Calculated properties

| Formula | Theory | Remark | Result |
|---|---|---|---|
| ZnIn2Se4(100) [I-4] with a Cu(100) [Fm-3m] overlayer | r²SCAN+rVV10 | this method failed a lab check: work of separation | work per unit area to separate the interface into two free surfaces 1.23 J/m² |
| C(100) [Fd-3m] with a SrTiO3(100) [Pm-3m] overlayer | r²SCAN+rVV10 | - | shortest interatomic distance across the interface 1.41 Å |